Calculated properties

| compound | symmetry | theory | result |
|---|---|---|---|
| CaCuGa | Pnma | r2SCAN | imaginary part of the interband dielectric function at 3 eV 8.1; imaginary part of the interband dielectric function at 5 eV 5.3 |
| Zr2NbSn | P4/mmm | r2SCAN | imaginary part of the interband dielectric function at 0.5 eV 48; imaginary part of the interband dielectric function at 0.75 eV 40; imaginary part of the interband dielectric function at 1 eV 41; imaginary part of the interband dielectric function at 1.25 eV 32; imaginary part of the interband dielectric function at 1.5 eV 27; imaginary part of the interband dielectric function at 2 eV 23 |
| Hf2MoIr | P4/mmm | r2SCAN | imaginary part of the interband dielectric function at 3 eV 21; imaginary part of the interband dielectric function at 5 eV 11 |
| Sc2Zn2Sn | P4/mbm | r2SCAN | imaginary part of the interband dielectric function at 0.5 eV 21; imaginary part of the interband dielectric function at 0.75 eV 27; imaginary part of the interband dielectric function at 1 eV 36; imaginary part of the interband dielectric function at 1.25 eV 32; imaginary part of the interband dielectric function at 1.5 eV 23; imaginary part of the interband dielectric function at 2 eV 22 |